When iridarsenite (IrAs2) (space group P21/c) (temperature: 300) is calculated with Boltzmann equation in r2SCAN, the average lattice thermal conductivity at 300 K (r2SCAN) is 29.2 W/mK. We ran Boltzmann equation in r2SCAN on Ca2Ge (space group Fm-3m) (temperature: 300) and found that its average lattice thermal conductivity at 300 K (r2SCAN) is 6.5 W/mK, its lattice contribution to the thermal conductivity along the least conducting axis at 300 K, calculated by solving the BTE with the r²SCAN functional is 6.52 W/mK, its r2SCAN Boltzmann-transport lattice thermal conductivity anisotropy (highest/lowest direction) at 300 K is 1.00, its mean relative phonon linewidth at 300 K (BTE, r2SCAN) is 1.6 % and its coherence fraction κ_C/(κ_P + κ_C) at 300 K from r2SCAN BTE calculations is 4 %. We ran Boltzmann equation in r2SCAN+U on NiZnF6 (space group #149) (temperature: 300) and found that its average lattice thermal conductivity at 300 K (r2SCAN) is 6.67 W/mK. We ran Boltzmann equation in r2SCAN on 3R-RhCuO2 (temperature: 300) and found that its average lattice thermal conductivity at 300 K (r2SCAN) is 80.0 W/mK, its lattice contribution to the thermal conductivity along the least conducting axis at 300 K, calculated by solving the BTE with the r²SCAN functional is 79.87 W/mK, its r2SCAN Boltzmann-transport lattice thermal conductivity anisotropy (highest/lowest direction) at 300 K is 1.01, its mean relative phonon linewidth at 300 K (BTE, r2SCAN) is 0.5 % and its coherence fraction κ_C/(κ_P + κ_C) at 300 K from r2SCAN BTE calculations is 0.0 %. When Ra2IBrF2 (space group P4/nmm) is calculated with Boltzmann equation in r2SCAN, the average lattice thermal conductivity at 300 K (r2SCAN) is 1.28 W/mK. When 3R-cuprous aluminate (temperature: 300) is calculated with Boltzmann equation in r2SCAN, the average lattice thermal conductivity at 300 K (r2SCAN) is 61.3 W/mK. In the lab, CuAlO2 (R-3m) shows a thermal conductivity of 3.5 W/(m K) (delafossite, 298 K, bulk material). We ran Boltzmann equation in r2SCAN on SrTh(PO4)2 (space group P-1) (temperature: 300) and found that its average lattice thermal conductivity at 300 K (r2SCAN) is 2.32 W/mK, its lattice contribution to the thermal conductivity along the least conducting axis at 300 K, calculated by solving the BTE with the r²SCAN functional is 2.08 W/mK, its r2SCAN Boltzmann-transport lattice thermal conductivity anisotropy (highest/lowest direction) at 300 K is 1.27, its mode-averaged phonon linewidth normalized by frequency at 300 K with the r2SCAN meta-GGA is 2.3 % and its coherence fraction κ_C/(κ_P + κ_C) at 300 K from r2SCAN BTE calculations is 16 %. We ran Boltzmann equation in r2SCAN on scheelite-type PWO (temperature: 300) and found that its average lattice thermal conductivity at 300 K (r2SCAN) is 1.53 W/mK. When MgTiO2 (space group R3m) (temperature: 300) is calculated with Boltzmann equation in r2SCAN, the average lattice thermal conductivity at 300 K (r2SCAN) is 44.2 W/mK. We ran Boltzmann equation in r2SCAN on Zr3GeO8 (space group I-42m) and found that its average lattice thermal conductivity at 300 K (r2SCAN) is 4.5 W/mK. When beta-platinum dioxide (space group #58) (temperature: 300) is calculated with Boltzmann equation in r2SCAN, the average lattice thermal conductivity at 300 K (r2SCAN) is 124.6 W/mK. We ran Boltzmann equation in r2SCAN on TbAgTe2 (space group P212121) (temperature: 300) and found that its average lattice thermal conductivity at 300 K (r2SCAN) is 0.75 W/mK, its lattice contribution to the thermal conductivity along the least conducting axis at 300 K, calculated by solving the BTE with the r²SCAN functional is 0.71 W/mK, its r2SCAN Boltzmann-transport lattice thermal conductivity anisotropy (highest/lowest direction) at 300 K is 1.08, its mean relative phonon linewidth at 300 K (BTE, r2SCAN) is 6.4 % and its coherence fraction κ_C/(κ_P + κ_C) at 300 K from r2SCAN BTE calculations is 26 %.